Simulation summary

KTaMoO6 [Pnma] by hybrid DFT (HSE06) → theoretical band gap E_g 3.98 eV
Y2AcS4 (yttrium actinium sulfide) [Cmcm] by DFT-PBEsol → rigidity modulus 37 GPa, Young's modulus 96 GPa
InGa2AlO6 [Pna21], (010) surface by HSE06, as a correction to r²SCAN+rVV10 → HSE06 ionization potential 9.00 eV, E_vac − E_C (HSE06) 4.74 eV
RbThIr3Ge3 (rubidium thorium iridium germanide) [P4/nmm] by r²SCAN+rVV10 → cell volume per atom 23.0 Å3/atom
PbHg2Sc3Hf3N5 [P3m1] by DFT (r2SCAN) → theoretical band gap E_g 0.00 eV
In2ThI6 (indium thorium iodide) [P21/c], tellurium incorporated on the iodine sublattice by the study of a defect in DD-RSH-CAM (with r²SCAN+rVV10's lattice and size correction) → E_C − E_D (DD-RSH-CAM) 2.13 eV, defect acceptor level above the VBM (DD-RSH-CAM) 1.29 eV, deepest defect level from the nearest band edge (DD-RSH-CAM) 1.29 eV
Bi2Zr5O13 (bismuth zirconium oxide) [P21/c] by DFT-PBEsol → cell volume per atom 12.9 Å3/atom
Ba4ZnO (barium zinc oxide) [Cmcm] by DFT (r2SCAN) → density 3.87 g/cm^3, decomposition energy (negative if stable) 48 meV/atom, cohesive energy 3.03 eV per atom, DOS at the Fermi level 0.53 per eV per atom
NaLaSiO4 [Pnma] by hybrid DFT (HSE06) → theoretical band gap E_g 5.69 eV
Rb2RuBr6 (rubidium ruthenium bromide) [Fm-3m] by r²SCAN+rVV10 → largest atom-resolved magnetic moment 1.41 μB, net magnetization 0.00 T
Na4MgWN4 (sodium magnesium tungsten nitride) [I222] by hybrid DFT (HSE06) → magnetic moment 0.00 μB/atom
MnScCrO8 (manganese scandium chromium oxide) [Pmmn] by r²SCAN+rVV10 → magnetic moment 0.00 μB/atom